Calculated properties

We ran DFT-r2SCAN on Hg₇S₂Te₅ (#160) and found that its volume is 33 Å^3/atom.
We ran EAM (force field) on Fe₃Ni₂ (#166) and found that its bulk modulus B_0 is 130 GPa. In experiments on Fe0.60Ni0.40 (alloy, Fm-3m), the bulk modulus is 129 GPa (paramagnetic-state modulus).
We ran DFT-r2SCAN on Al₂CuNiRu₂ (#99) (at p = 5 GPa) and found that its density of states N(E) averaged over approximately E_F ± 0.4 eV is 0.797 states/eV per atom.
We ran DFT (LDA) on C₄Ti₅ (#87) (remark: doubtful: it includes the strain energy of another functional's geometry) and found that its enthalpy of formation is -0.9 eV per atom.
When Al₂Pd₅Y (#139) (at p = 5 GPa) is calculated with DFT-r2SCAN, the density of states N(E) averaged over approximately E_F ± 0.2 eV is 0.250 states/eV per atom.
We ran DFT-HSE06 on Ag₃Pt₂ (#139) and found that its volume is 16 Å^3/atom.
When Fe₃Se₄ (#176) is calculated with PET-OMat-S (machine-learned potential) (remark: without LO-TO splitting), the highest-frequency Γ mode without LO–TO splitting is 228 cm⁻¹.
When Mo₃PtS₄Te₄ (#10) is calculated with r2SCAN+rVV10, the volume is 25 Å^3/atom.
When FeHfZn₄ (#216) is calculated with mBEEF, the volume is 14 Å^3/atom.
We ran DFT-r2SCAN on Cu₂HgPbSe₂Te₂ (#5) and found that its shortest bond length from Te to its first coordination sphere is 2.586 Å and its d_max from Te to its first coordination shell is 2.917 Å.
We ran PET-MAD-S 1.6+D3(BJ) (machine-learned potential) on CsNa2AsSe4 (I-42m) and found that its Hill-averaged shear modulus G_H is 7.88 GPa, its Young's modulus (Voigt–Reuss–Hill average) is 21.08 GPa, its C11 is 43.50 GPa, its C12 is 20.54 GPa, its C13 is 12.36 GPa and its C33 is 27.10 GPa.
We ran DFT-r2SCAN on As₄Co₃IrTi₄ (#215) and found that its strong optical absorption onset E_onset at 10 μm⁻¹ is 2.076 eV, its 589 nm reflectivity is 52.97 %, its n(589 nm) is 6.295, its n(193 nm) is 1.948 and its imaginary part of the refractive index at 193 nm is 2.400.
When ordered Mg₀.₅Zn₀.₅O (#166) is calculated with DFT-PBEsol, the energy relative to the C2/m phase is -0.14 meV atom⁻¹.
We ran DFT-r2SCAN on HfScTi₅Y (#38) and found that its enthalpy of formation is 0.1 eV per atom.
We ran DFT-r2SCAN on Pb3CGe2 (P-4m2) and found that its density is 7.920 g/cm^3, its mean distance to the closest neighbouring atom is 2.559 Å, its lattice parameter a is 4.223 Å, its c is 18.32 Å and its mean first-shell distance ⟨R⟩ for the Pb site is 2.565 Å.
When Lu2Cr2C3 (C2/m) is calculated with DFT-PBEsol, the volume is 12 Å^3/atom.